Calculated properties

Formula	Method	Valence-band offset (HfO$_2$ minus BaTiO$_3$) [eV]	Conduction-band offset (HfO$_2$ minus BaTiO$_3$) [eV]
P42/nmc HfO2(001) on Amm2 BaTiO3(100)	r²SCAN+rVV10 with HSE06 band edges	-0.832	1.96